Calculated properties

## In4N3P [P-43m]
PBEsol results
formation energy: 0.1 eV per atom

## CrRb4S4 [P-43m, cubic]
PBEsol results
remark: doubtful
electron effective mass m*: 1.55 m₀